Simulation summary

Compound; Case; Method; Shortest distance from the molecule's Al to the surface's Ru [Å]; Shortest distance from the molecule's H to the surface's Ru [Å]; Elongation of the molecule's most stretched Al-H bond on adsorption [%]; Net Bader charge of the adsorbed molecule [e]
clean Ru(0001) surface; hydridodimethylaluminium adsorbed, 1.01 nm² cell; r2SCAN+rVV10; 2.47; 1.71; 15; 0.43